DFT results

Ni1 Si1 Ta1 in #216
functional: PBEsol
energy of formation: -0.38 eV/atom

tetragonal BaO2 in #139, +3% uniaxial strain along [110]
functional: PBEsol
mean electron mass: 0.55 m_e